Computed values

## trigonal As2CaMg2 (P-3m1, #164), elements: Ca and Mg
DFT-r2SCAN results
energy of the cheapest swap of Ca and Mg: 1.77 eV